First-principles data

Q: What does r²SCAN give for tetragonal V2Fe (I4/mmm, No. 139) (remark: doubtful)?
A: The D(E) averaged from about 0.4 eV below to about 0.4 eV above E_F is 0.684 states/eV per atom, the near-E_F spin polarization is 20.69 %, the maximum spin magnetic moment on a single atom is 2.045 μB and the M_orb for the most magnetic atomic species is 0.031 μB.

Q: What does HSE06 give for tetragonal Ta2Si (I4/mcm, No. 140)?
A: The D(E) averaged from about 0.4 eV below to about 0.4 eV above E_F is 0.414 states/eV per atom.

Task: estimate the sX-LDA result for AlSb (P63/mmc).
Answer: D(E) averaged from about 0.4 eV below to about 0.4 eV above E_F 0.309 states/eV per atom

Task: estimate the r²SCAN result for monoclinic Y6AsPTe4 (P2_1/m, No. 11) (2 + 2 superlattice).
Answer: D(E) averaged from about 0.4 eV below to about 0.4 eV above E_F 0.475 states/eV per atom

Task: estimate the OFR2 result for triclinic Ge2Po2TeS (P-1, No. 2) (2 + 2 superlattice).
Answer: D(E) averaged from about 0.4 eV below to about 0.4 eV above E_F 0.367 states/eV per atom

Task: estimate the TPSS result for tetragonal HgGeBi2 (I-42d, No. 122).
Answer: D(E) averaged from about 0.4 eV below to about 0.4 eV above E_F 0.247 states/eV per atom

Task: estimate the HISS result for trigonal FeCoRuGe (P3m1, No. 156) (3 + 3 superlattice).
Answer: D(E) averaged from about 0.4 eV below to about 0.4 eV above E_F 0.211 states/eV per atom, near-E_F spin polarization 40.25 % and maximum spin magnetic moment on a single atom 3.495 μB

Task: estimate the OFR2 result for hexagonal Cu (P6/mmm, No. 191).
Answer: D(E) averaged from about 0.4 eV below to about 0.4 eV above E_F 0.309 states/eV per atom

Task: estimate the PBEsol result for orthorhombic Ti3Sn.
Answer: D(E) averaged from about 0.4 eV below to about 0.4 eV above E_F 1.139 states/eV per atom

Q: What does r²SCAN give for rhombohedral TaNb (R-3m, No. 166)?
A: The D(E) averaged from about 0.4 eV below to about 0.4 eV above E_F is 0.882 states/eV per atom.

Q: What does r²SCAN give for hexagonal Ba4Pt2AuZn (P-6m2, No. 187)?
A: The D(E) averaged from about 0.4 eV below to about 0.4 eV above E_F is 0.711 states/eV per atom.

Task: estimate the MS1 result for tetragonal Zr4MnFeZn2 (P4/mmm, No. 123) (1 + 1 superlattice).
Answer: D(E) averaged from about 0.4 eV below to about 0.4 eV above E_F 0.548 states/eV per atom

Task: estimate the LDA result for NiAs-type IrSn.
Answer: D(E) averaged from about 0.4 eV below to about 0.4 eV above E_F 0.447 states/eV per atom

Q: What does r²SCAN give for hexagonal Ni2B (P6_3/mmc, No. 194)?
A: The D(E) averaged from about 0.4 eV below to about 0.4 eV above E_F is 0.570 states/eV per atom.

Task: estimate the LDA result for rhombohedral Rh2AlGa (R-3m, No. 166) (4 + 4 superlattice).
Answer: D(E) averaged from about 0.4 eV below to about 0.4 eV above E_F 0.401 states/eV per atom

Q: What does PBEsol+SOC give for tetragonal La2ScGaC (P4/mmm, No. 123)?
A: The D(E) averaged from about 0.4 eV below to about 0.4 eV above E_F is 0.708 states/eV per atom.

Task: estimate the HSE12 result for ZrTiMo2Mg2C2 (P3m1) (1 + 1 superlattice).
Answer: D(E) averaged from about 0.4 eV below to about 0.4 eV above E_F 0.478 states/eV per atom

Task: estimate the LDA result for cubic Co2LiGe (Fm-3m, No. 225) (remark: doubtful: the average over energy may be far from the value at the Fermi level itself, and can even change the other way).
Answer: D(E) averaged from about 0.4 eV below to about 0.4 eV above E_F 0.866 states/eV per atom

Task: estimate the v2-sregTM result for hexagonal Ni4BC (P-6m2, No. 187) (1 + 1 superlattice).
Answer: D(E) averaged from about 0.4 eV below to about 0.4 eV above E_F 0.504 states/eV per atom

Q: What does AM05 give for tetragonal Pd2NiPtSi2 (P-4m2, No. 115) (1 + 1 superlattice)?
A: The D(E) averaged from about 0.4 eV below to about 0.4 eV above E_F is 0.204 states/eV per atom.

Q: What does r2SCAN-L give for FrCdAs (P-6m2)?
A: The D(E) averaged from about 0.4 eV below to about 0.4 eV above E_F is 0.131 states/eV per atom.

Q: What does WC give for orthorhombic BaAg2Al (Cmcm, No. 63)?
A: The D(E) averaged from about 0.4 eV below to about 0.4 eV above E_F is 0.612 states/eV per atom.

Task: estimate the PBEsol result for CaRhSiN (P4/nmm).
Answer: D(E) averaged from about 0.4 eV below to about 0.4 eV above E_F 0.181 states/eV per atom

Task: estimate the SCAN+rVV10 result for triclinic Zn2SnPbPBi2Sb (P1, No. 1) (1 + 1 superlattice).
Answer: D(E) averaged from about 0.4 eV below to about 0.4 eV above E_F 0.169 states/eV per atom

Q: What does r²SCAN give for ZrTiPt2Si4 (C2/m) (2 + 2 superlattice)?
A: The D(E) averaged from about 0.4 eV below to about 0.4 eV above E_F is 0.275 states/eV per atom.

Task: estimate the LDA result for CoIn2 (I4/mcm).
Answer: D(E) averaged from about 0.4 eV below to about 0.4 eV above E_F 0.733 states/eV per atom

Q: What does WC give for beta-Ti3Au (Pm-3n, No. 223)?
A: The D(E) averaged from about 0.4 eV below to about 0.4 eV above E_F is 1.115 states/eV per atom.

Q: What does PBEsol give for rhombohedral MgCdGe2P4 (R3m, No. 160) (2 + 2 superlattice)?
A: The D(E) averaged from about 0.4 eV below to about 0.4 eV above E_F is 0.235 states/eV per atom.

Q: What does rSCAN give for hexagonal BaSi2 (P6/mmm, No. 191)?
A: The D(E) averaged from about 0.4 eV below to about 0.4 eV above E_F is 0.514 states/eV per atom.

Q: What does PBEsol give for rhombohedral V2SiGeO4 (R-3m, No. 166) (2 + 2 superlattice) (remark: doubtful: it relaxed to a cell whose proportions differ from the given one's by over 8%)?
A: The D(E) averaged from about 0.4 eV below to about 0.4 eV above E_F is 0.568 states/eV per atom, the near-E_F spin polarization is 2.46 % and the maximum spin magnetic moment on a single atom is 0.300 μB.

Q: What does SCAN give for orthorhombic ZrGe2 (Fddd, No. 70)?
A: The D(E) averaged from about 0.4 eV below to about 0.4 eV above E_F is 0.338 states/eV per atom.

Task: estimate the OFR2 result for Hf2TiN (Cmmm).
Answer: D(E) averaged from about 0.4 eV below to about 0.4 eV above E_F 0.625 states/eV per atom